Computed values

MnPt2Se6 in P-31m | the single-layer tool (HSE06, on r2SCAN+rVV10's structure) | HSE06 band gap of the free-standing monolayer: 1.03 eV
BiSb7Te12 in C2/m, monoclinic | the single-layer tool (HSE06, on r2SCAN+rVV10's structure) | HSE06 band gap of the free-standing monolayer: 1.12 eV
Bi2MgTe4 in R-3m | HSE06 | HSE06 band gap of the free-standing monolayer: 1.64 eV
TiS3 in P2_1/m, monoclinic | HSE06 | HSE06 band gap of the free-standing monolayer: 1.12 eV
2H-WTe2 in P6_3/mmc, hexagonal | the single-layer tool (HSE06, on r2SCAN+D4's structure) | HSE06 band gap of the free-standing monolayer: 1.46 eV
Sn2Sb2Te5 in P-3m1, trigonal | HSE06 | HSE06 band gap of the free-standing monolayer: 0.71 eV
ScInTe3 in Cmc2_1, orthorhombic | HSE06 | HSE06 band gap of the free-standing monolayer: 1.15 eV
HfSe3 in P21/m | the single-layer tool (HSE06, on r2SCAN+rVV10's structure) | HSE06 band gap of the free-standing monolayer: 1.18 eV
SiS in Cmcm, orthorhombic | the single-layer tool (HSE06, on r2SCAN+D4's structure) | HSE06 band gap of the free-standing monolayer: 1.34 eV
Bi2Te2S in R-3m | the single-layer tool (HSE06, on r2SCAN+D3's structure) | HSE06 band gap of the free-standing monolayer: 1.43 eV
Pd2S3 in Pmmn, orthorhombic | HSE06 | HSE06 band gap of the free-standing monolayer: 1.40 eV